formula, space group, theory, position of the strongest infrared absorption band [cm-1], maximum IR mode intensity [km/mol], summed IR intensity ΣI_IR [km/mol], wavenumber of the highest-lying longitudinal polar phonon [cm-1]
ZnBeSe2, I-42d, DFT (r2SCAN), 483, 607, 1380, 519
ZnAl4S7, Pmn2_1, r2SCAN+rVV10 and r2SCAN, 450, 765, 5193, 554
CaBi2TiO6, R3, DFT (r2SCAN), 501, 2302, 12082, 679
ludwigite-type Ni2GaO2(BO3), -, r2SCAN+U and HSE06, 1235, 1332, 6446, 1373
SrAlNbO5, C2/c, DFT (r2SCAN), 301, 1279, 10669, 865
Ga2I3, P21/c, r2SCAN+rVV10 and r2SCAN, 197, 91.5, 545, 214
Bi2SnSe4, R-3m, r2SCAN+rVV10 and r2SCAN, 61, 3525, 4166, 175
HfZr2Pt4Sb4, I-42m, DFT (r2SCAN), 167, 327, 1200, 231
Na3GaB4O9, P2_1/m, DFT (r2SCAN), 1355, 1388, 10940, 1454
Mo2TeSe3, P-6m2, r2SCAN+rVV10 and r2SCAN, 242, 148, 293, 349
Ba2CaReO6, P-1, PBEsol+U, 599, 3077, 10261, 651
TiTaO4, I4_1md, PBEsol+U, 489, 2284, 9042, 791